Computed values

[rVV10] VF2Cl2 (space group P2/c), at 4.5 GPa: total magnetic moment per atom = 0.20 μB/atom